amorphous InGaZnO4 of low density (5.24 g/cm³), H atom (neighbours In at 1.79 Å (which has 4 O), Zn at 2.22 Å (4 O), In at 2.27 Å (5 O); nearest O at 2.59 and 2.74 Å) at an O vacancy holding two H (charge +2; as one H on metal and a hydroxyl; the missing O was bonded to 2 In and 2 Zn; nearest metals In at 2.0 Å, In at 2.2 Å, Zn at 2.2 Å, Zn at 2.3 Å and Ga at 3.4 Å) / r²SCAN (remark: such values missed their lab check, which had only other elements; a learned potential made the glass) / ²H quadrupole coupling C_Q (eQV_zz/h): 0.050 MHz / asymmetry η<sub>Q</sub> of the quadrupole coupling tensor: 0.23